crystal	space group	system	functional	remark	result
rhombohedral barium bismuthate	R-3	+1.12% shear deformation between [1-100] and [0001]	HSE06	doubtful: the cells may differ in a second way, such as a distortion that only some of them made, so their differences needn't come from the stated change	calculated energy gap 0.92 eV
Cu3AsS4	P-43m	-	HSE06	-	lowest ω_opt(Γ) (< 0 if imaginary) 67.22 cm-1